DFT results

At the RPBE//rev-vdW-DF2 level, (CH3)3CNH2* dissociation to CH3C(CH2)(CH3)NH2* and H* on the Ru(0001) surface with 1.9 preadsorbed EtCp ligands per nm² (surface cell area 1.59 nm²) (remark: the reactant is unbound in this method, so this means little) shows an activation energy from the adsorbed reactant of 0.95 eV.

According to optB88-vdW//rev-vdW-DF2, the reaction Mo((CH3)3CN)2(N(CH3)2)2* → Mo((CH3)3CN)(N(CH3)2)2* + (CH3)3CN* on Mo(110) precovered with 9.1 O per nm² (1.75 nm² cell) (remark: the same calculation in rev-vdW-DF2 missed its lab check on clean surfaces' barriers; the layer rearranges into a higher form than its reference, and a lower one may exist) has an activation energy from the adsorbed reactant of 0.38 eV.